First-principles data

YSc2Ga2 (#127) by DFT-r2SCAN → electrons per atom (filled shells, Y 4d) 2.1, band centre from the Fermi level (filled shells, Y 4d) -1.31 eV, electrons per atom (filled shells, Sc 3d) 1.8, band centre from the Fermi level (filled shells, Sc 3d) -1.36 eV, electrons per atom (filled shells, Ga 4s) 1.3, band centre from the Fermi level (filled shells, Ga 4s) -6.18 eV
ScHfRh2 (P4/mmm) by DFT-r2SCAN → electrons per atom (filled shells, Sc 3d) 1.7, band centre from the Fermi level (filled shells, Sc 3d) -2.97 eV, electrons per atom (filled shells, Hf 5d) 2.9, band centre from the Fermi level (filled shells, Hf 5d) -3.27 eV, electrons per atom (filled shells, Rh 4d) 8.4, band centre from the Fermi level (filled shells, Rh 4d) -3.28 eV
BaAuNpTe3 (#63) by r2SCAN+rVV10 → magnetic moment 0.00 μB/atom
BaY2F8 (#121) by r2SCAN shifted to the HSE06 gap → onset of direct absorption at 1 per μm 9.31 eV, calculated onset above band gap 0.14 eV, onset of direct absorption at 10 per μm 10.19 eV, direct absorption at 589 nm 0.00 per μm, efficiency of an ideal solar cell 0.5 μm thick by direct absorption 0.0 %
RhBrCl2 (#12) by r2SCAN+rVV10 → mean Bader charge (Rh) 0.91 e, mean Bader charge (Br) -0.19 e, mean Bader charge (Cl) -0.36 e
ScPd4Sn (#12) by DFT-r2SCAN → states at the Fermi level 0.44 per eV per atom
KPd2S3 (R-3m) by DFT-r2SCAN → distance to the next valence band 0.01 eV
Ti2V4In3C3 (#15) by DFT-r2SCAN → formation energy -0.56 eV/atom